Within GGA-PBE, NiCu7 [No. 65] (at p = 16 GPa) is found to have a lattice constant a of 4.990 Å, a lattice constant b of 6.991 Å, a lattice constant c of 4.989 Å, a density of 9.608 g/cm³, a mean distance to the nearest neighbour of 2.481 Å and a shortest distance from Ni to its first shell of neighbours of 2.479 Å.

AgAsF4 [No. 65] was studied in GGA-PBE, where its theoretical smallest direct gap equals 1.968 eV.

InB3As4 [P-43m] was studied in GGA-PBEsol (remark: doubtful), where its shear modulus (Hill average) equals 57.58 GPa, its Young's modulus (Hill average) equals 145.8 GPa, its elastic constant C11 equals 168.5 GPa, its elastic constant C12 equals 71.64 GPa, its elastic constant C44 equals 64.64 GPa and its Poisson's ratio (Hill average) equals 0.266.

Within MACE-MPA-0 (machine-learned potential), Zn6GaAl3O12 [No. 8] (remark: without LO-TO splitting) is found to have a top optical phonon of 741 cm⁻¹.

Within PET-MAD-S 1.6 (machine-learned potential), Ta2WCN2 [No. 38] is found to have a shear modulus (Hill average) of 164.3 GPa and a Young's modulus (Hill average) of 418.4 GPa.

Within PBE+U, Mg3Mn2O7 [Cmc21] is found to have a net moment of 0.50 μB per atom.

ScTaO4 [Cmc21] (+1% biaxial strain in the (001) plane) was studied in GGA-PBEsol, where its longest distance from Sc to its first shell of neighbours equals 2.557 Å and its strain normal to the (001) plane equals -0.511 %.

InS [P63/mmc] was studied in SCAN (remark: doubtful: it includes the strain energy of another functional's geometry), where its energy of formation equals -0.69 eV per atom. As measured, InS (Pnnm) has a formation enthalpy of -138.1 kJ/mol (298.15 K).

Within PET-OMAD-S (machine-learned potential), a 2D sheet of InCl3 (remark: without LO-TO splitting) is found to have a top optical phonon of 287 cm⁻¹.

CoCu3 [No. 65] (+2% axial strain in the [100] direction) was studied in MEAM (force field), where its volume equals 11.8 Å³ per atom.

TiTaVSi6 [No. 3] was studied in r²SCAN, where its density of states within about 0.2 eV of the Fermi level equals 0.279 states/eV per atom.

Within GGA-PBE, InBPAs [No. 156] is found to have a density of states within about 0.2 eV of the Fermi level of 0.060 states/eV per atom.

LiBiO3 [R-3c] was studied in GGA-PBE, where its lowest optical phonon at the zone centre (negative if imaginary) equals -153.8 cm⁻¹.

Pb2OF2 [No. 65] was studied in GGA-PBEsol, where its hole mass (harmonic mean over directions) equals 0.730 m_e.

In2CN [No. 166] was studied in LDA (remark: without LO-TO splitting), where its top optical phonon equals 509 cm⁻¹.

rhombohedral LaAlO3 [R-3c] (+2% biaxial strain in the (11-20) plane) was studied in GGA-PBEsol, where its hole mass (harmonic mean over directions) equals 1.337 m_e, its energy relative to the unstrained cell equals 9.382 meV/atom and its mean in-plane stress, positive in tension equals 7.335 GPa.

ordered Si0.5Sn0.5 [No. 186] was studied in r²SCAN, where its bulk modulus equals 64 GPa.

antifluorite Be2C was studied in TPSS, where its theoretical smallest direct gap equals 4.588 eV.

Within GGA-PBE, a 2D sheet of CaH2O2 (remark: without LO-TO splitting) is found to have a top optical phonon of 3796 cm⁻¹.

ordered Sn1.5Ge1.5N4 [No. 146] was studied in PBE+D3, where its energy of formation equals 0.13 eV per atom.

Hf2ZrV2O10 [R3m] was studied in r²SCAN (remark: doubtful: two programs disagree under PBEsol), where its net moment equals 0.13 μB per atom.

La2PtTiS6 [No. 225] (with the lattice vectors of La2NiTiS6) was studied in GGA-PBEsol, where its mean distance to the nearest neighbour equals 2.473 Å and its mean distance from the Pt site to its 6 nearest neighbours equals 2.293 Å.

Within GGA-PBE, CaNi4O8 [No. 166] is found to have a largest spin moment on one atom of 1.332 μB.

Within PET-MAD-S 1.6 (machine-learned potential), Tl4AgScH8 [No. 65] is found to have an energy of formation of 0.32 eV per atom.